Formula & System & Theory & Remark & Result \\
\hline
low-density a-InGaZnO4 model with ρ = 4.75 g·cm⁻³ & In atom (bonded to 5 O at 2.10 to 2.14 Å), no defects, quench #2 & HSE06 on r²SCAN geometries & such values missed their lab check, which had only other elements; a learned potential made the glass & ¹¹⁵In C_Q 182 MHz \\
amorphous oxide with a metal composition of In:Ga:Zn = 10:1:1 & In atom (bonded to 5 O; 3.55 Å from the defect) at interstitial H (charge -1; as a hydroxyl; nearest metals Zn at 2.5 Å, In at 2.6 Å, In at 2.7 Å, In at 3.4 Å and In at 3.6 Å) & HSE06 on r²SCAN geometries & such values missed their lab check, which had only other elements; a learned potential made the glass; it may ionize in a larger cell; metals trap two of the electrons, and in HSE06 such forms are almost never as stable as charge +1; includes a lasting rearrangement of the glass & ¹¹⁵In C_Q -156 MHz \\
amorphous oxide with a metal composition of In:Ga:Zn = 4:1:1 & In atom (bonded to 6 O; 3.57 Å from the defect) at interstitial H (charge +1; as a hydroxyl; nearest metals In at 2.6 Å, Zn at 2.6 Å, In at 2.7 Å, In at 2.8 Å and Ga at 3.2 Å) & r2SCAN & such values missed their lab check, which had only other elements; a learned potential made the glass & ¹¹⁵In C_Q 217 MHz; asymmetry parameter η of the electric field gradient tensor 0.15 \\
amorphous In-Zn oxide (In:Zn = 1:1) & In atom (bonded to 6 O; to 5 O without the defect; 3.01 Å from the defect) at interstitial H (charge +1; as a hydroxyl; nearest metals In at 2.6 Å, Zn at 2.6 Å, In at 2.7 Å, In at 2.9 Å and In at 3.0 Å) & r2SCAN & such values missed their lab check, which had only other elements; a learned potential made the glass; includes a lasting rearrangement of the glass & ¹¹⁵In C_Q -146 MHz; asymmetry parameter η of the electric field gradient tensor 0.84 \\
amorphous oxide of In and Ga in the atomic ratio 1:1 & In atom (bonded to 5 O; 3.51 Å from the defect) at an O vacancy holding one H (charge -1; as H on metal; the missing O was bonded to 4 In; nearest metals In at 2.1 Å, In at 2.3 Å, In at 2.3 Å, In at 2.6 Å and Ga at 3.1 Å) & HSE06 on r²SCAN geometries & such values missed their lab check, which had only other elements; a learned potential made the glass; it may ionize in a larger cell; metals trap two of the electrons, and in HSE06 such forms are almost never as stable as charge +1 & ¹¹⁵In C_Q -199 MHz \\
amorphous oxide with a metal composition of In:Ga:Zn = 2:1:1 & In atom (bonded to 6 O at 2.07 to 2.31 Å), no defects, quench #3 & r2SCAN & such values missed their lab check, which had only other elements; a learned potential made the glass & ¹¹⁵In C_Q -218 MHz; asymmetry parameter η of the electric field gradient tensor 0.57 \\
amorphous oxide with a metal composition of In:Ga:Zn = 3:1:2 & In atom (bonded to 5 O at 2.04 to 2.21 Å), no defects, quench #3 & r2SCAN & such values missed their lab check, which had only other elements; a learned potential made the glass; the sign means little, as η is near 1 & ¹¹⁵In C_Q -283 MHz; asymmetry parameter η of the electric field gradient tensor 0.92 \\
amorphous In-Ga oxide (In:Ga = 1:5) & In atom (bonded to 6 O; 3.26 Å from the defect) at interstitial H (charge -1; as H on metal; nearest metals Ga at 1.7 Å, Ga at 1.8 Å, Ga at 2.3 Å, Ga at 2.8 Å and In at 3.3 Å) & LAK on r²SCAN geometries & such values missed their lab check, which had only other elements; a learned potential made the glass; usually not the lowest form at this charge & ¹¹⁵In C_Q -243 MHz \\
amorphous oxide with a metal composition of In:Ga:Zn = 4:2:3 & In atom (bonded to 5 O; 2.97 Å from the defect) at an O vacancy (charge +2; the missing O was bonded to 1 In, 1 Ga and 1 Zn; nearest metals Zn at 2.1 Å, Ga at 2.4 Å, In at 2.5 Å, In at 3.0 Å and Zn at 3.0 Å) & r2SCAN & such values missed their lab check, which had only other elements; a learned potential made the glass; the sign means little, as η is near 1 & ¹¹⁵In C_Q 277 MHz; asymmetry parameter η of the electric field gradient tensor 0.96 \\
amorphous oxide of In and Ga in the atomic ratio 3:1 & In atom (bonded to 6 O; 2.77 Å from the defect) at interstitial H (charge -1; as a hydroxyl; nearest metals In at 2.7 Å, In at 2.7 Å, In at 2.7 Å, In at 2.8 Å and In at 2.9 Å) & HSE06 on r²SCAN geometries & such values missed their lab check, which had only other elements; a learned potential made the glass; it may ionize in a larger cell; metals trap two of the electrons, and in HSE06 such forms are almost never as stable as charge +1; the sign means little, as η is near 1 & ¹¹⁵In C_Q -193 MHz \\